Calculated properties

Task: estimate the r²SCAN+rVV10 result for FeCo3Ni8 (P-31m).
Answer: density of electronic states g(E) within roughly 0.4 eV on either side of the Fermi level 0.925 states/eV per atom, spin polarisation near the Fermi level -67.70 % and largest atomic spin magnetic moment 3.087 Bohr magnetons

Q: What does r²SCAN+SOC give for the V_{Te}⁰ defect (site 2 of 2) in tetragonal In4BiTe3 (I4/mmm) (pure-element reservoirs, 32-atom supercell) (remark: doubtful: it includes the strain energy of another functional's geometry)?
A: The ΔEf is 1.64 eV.